amorphous In-Ga-Zn oxide (In:Ga:Zn = 2:1:1), In atom (bonded to 6 O at 2.10 to 2.55 Å), defect-free, quenched sample 5 | DFT-r2SCAN (remark: such values missed their lab check, which had only other elements; a learned potential made the glass) | indium-115 quadrupolar coupling C_Q -100 MHz | η (EFG) 0.74
non-crystalline In–Ga–Zn oxide with [In]:[Ga]:[Zn] = 2:2:1, In atom (bonded to 6 O at 2.07 to 2.62 Å), pristine structure from quench run 4 | r²SCAN with semicore states (remark: such values missed their lab check, which had only other elements; a learned potential made the glass) | indium-115 quadrupolar coupling C_Q 220 MHz
amorphous InGaZnO4, In atom (bonded to 5 O; to 6 O without the defect; 2.87 Å from the defect) at interstitial H (charge -1; as H on metal; nearest metals Zn at 1.7 Å, In at 1.9 Å, Zn at 2.7 Å, In at 2.9 Å and Ga at 3.3 Å) | HSE06 on r²SCAN geometries (remark: such values missed their lab check, which had only other elements; a learned potential made the glass; usually not the lowest form at this charge; includes a lasting rearrangement of the glass) | indium-115 quadrupolar coupling C_Q 134 MHz
indium gallium oxide (amorphous, 1 In per 1 Ga), In atom (bonded to 7 O; 3.89 Å from the defect) at interstitial H (charge -1; as H on metal; nearest metals Ga at 1.7 Å, In at 2.0 Å, In at 2.7 Å, Ga at 3.0 Å and In at 3.6 Å) | HSE06 on r²SCAN geometries (remark: such values missed their lab check, which had only other elements; a learned potential made the glass; usually not the lowest form at this charge) | indium-115 quadrupolar coupling C_Q -368 MHz
non-crystalline In–Ga–Zn oxide with [In]:[Ga]:[Zn] = 5:1:3, In atom (bonded to 6 O; 3.89 Å from the defect) at an O vacancy (charge +2; the missing O was bonded to 1 In, 1 Ga and 2 Zn; nearest metals Zn at 2.0 Å, Zn at 2.3 Å, In at 2.6 Å, Ga at 2.9 Å and Ga at 3.2 Å) | DFT-r2SCAN (remark: such values missed their lab check, which had only other elements; a learned potential made the glass; includes a lasting rearrangement of the glass) | indium-115 quadrupolar coupling C_Q -144 MHz | η (EFG) 0.86
indium zinc oxide (amorphous, 1 In per 1 Zn), In atom (bonded to 6 O; 3.28 Å from the defect) at interstitial H (charge -1; as H on metal; nearest metals Zn at 1.7 Å, In at 1.9 Å, Zn at 2.5 Å, Zn at 3.2 Å and In at 3.3 Å) | DFT-r2SCAN (remark: such values missed their lab check, which had only other elements; a learned potential made the glass; usually not the lowest form at this charge) | indium-115 quadrupolar coupling C_Q 148 MHz | η (EFG) 0.73
amorphous In-Ga-Zn oxide (In:Ga:Zn = 1:3:2), In atom (bonded to 5 O; 3.72 Å from the defect) at an O vacancy holding one H (charge -1; as H on metal; the missing O was bonded to 2 In, 1 Ga and 1 Zn; nearest metals Ga at 1.8 Å, In at 1.9 Å, Zn at 2.6 Å, In at 3.0 Å and Ga at 3.6 Å) | DFT-r2SCAN (remark: such values missed their lab check, which had only other elements; a learned potential made the glass; it may ionize in a larger cell; metals trap two of the electrons, and in HSE06 such forms are almost never as stable as charge +1) | indium-115 quadrupolar coupling C_Q -294 MHz | η (EFG) 0.78
non-crystalline In–Ga–Zn oxide with [In]:[Ga]:[Zn] = 4:2:3, In atom (bonded to 6 O at 2.09 to 2.51 Å), pristine structure from quench run 1 | HSE06 on r²SCAN geometries (remark: such values missed their lab check, which had only other elements; a learned potential made the glass) | indium-115 quadrupolar coupling C_Q -250 MHz
non-crystalline In–Ga–Zn oxide with [In]:[Ga]:[Zn] = 2:1:2, In atom (bonded to 6 O; 3.47 Å from the defect) at an O vacancy (charge +2; the missing O was bonded to 1 In and 2 Ga; nearest metals Ga at 2.6 Å, In at 2.7 Å, Ga at 2.8 Å, Zn at 3.3 Å and Ga at 3.3 Å) | DFT-r2SCAN (remark: such values missed their lab check, which had only other elements; a learned potential made the glass) | indium-115 quadrupolar coupling C_Q -147 MHz | η (EFG) 0.69
a-In2O3, In atom (bonded to 5 O at 2.06 to 2.28 Å) (the higher in coupling of 2 such), pristine structure from quench run 4 | LAK on r²SCAN geometries (remark: such values missed their lab check, which had only other elements; a learned potential made the glass) | indium-115 quadrupolar coupling C_Q 269 MHz
indium zinc oxide (amorphous, 2 In per 1 Zn), In atom (bonded to 6 O and 1 H; to 6 O without the defect; 2.10 Å from the defect) at interstitial H (charge -1; as H on metal; nearest metals In at 1.8 Å, In at 2.1 Å, In at 2.7 Å, Zn at 3.1 Å and Zn at 3.4 Å) | DFT-r2SCAN (remark: such values missed their lab check, which had only other elements; a learned potential made the glass; usually not the lowest form at this charge) | indium-115 quadrupolar coupling C_Q 163 MHz | η (EFG) 0.88
amorphous In-Ga oxide (In:Ga = 3:1), In atom (bonded to 6 O; 2.74 Å from the defect) at interstitial H (charge -1; as a hydroxyl; nearest metals In at 2.5 Å, In at 2.7 Å, In at 2.7 Å, In at 2.7 Å and In at 2.8 Å) | DFT-r2SCAN (remark: such values missed their lab check, which had only other elements; a learned potential made the glass; it may ionize in a larger cell; metals trap two of the electrons, and in HSE06 such forms are almost never as stable as charge +1) | indium-115 quadrupolar coupling C_Q -358 MHz | η (EFG) 0.15
amorphous In-Zn oxide (In:Zn = 5:1), In atom (bonded to 5 O at 2.07 to 2.23 Å), defect-free, quenched sample 1 | DFT-r2SCAN (remark: such values missed their lab check, which had only other elements; a learned potential made the glass) | indium-115 quadrupolar coupling C_Q 168 MHz | η (EFG) 0.72
non-crystalline In–Ga–Zn oxide with [In]:[Ga]:[Zn] = 4:1:1, In atom (bonded to 5 O at 2.08 to 2.28 Å), pristine structure from quench run 1 | HSE06 on r²SCAN geometries (remark: such values missed their lab check, which had only other elements; a learned potential made the glass) | indium-115 quadrupolar coupling C_Q -162 MHz
non-crystalline In–Ga–Zn oxide with [In]:[Ga]:[Zn] = 5:1:6, In atom (bonded to 6 O; to 5 O without the defect; 3.76 Å from the defect) at an O vacancy holding one H (charge -1; as H on metal; the missing O was bonded to 1 In, 1 Ga and 2 Zn; nearest metals Zn at 2.0 Å, In at 2.1 Å, Zn at 2.3 Å, Ga at 2.4 Å and Zn at 2.9 Å) | LAK on r²SCAN geometries (remark: such values missed their lab check, which had only other elements; a learned potential made the glass; it may ionize in a larger cell; metals trap two of the electrons, and in HSE06 such forms are almost never as stable as charge +1; the sign means little, as η is near 1) | indium-115 quadrupolar coupling C_Q -171 MHz
non-crystalline In–Ga–Zn oxide with [In]:[Ga]:[Zn] = 10:1:1, In atom (bonded to 6 O at 2.08 to 2.32 Å), pristine structure from quench run 2 | DFT-r2SCAN (remark: such values missed their lab check, which had only other elements; a learned potential made the glass) | indium-115 quadrupolar coupling C_Q 250 MHz | η (EFG) 0.75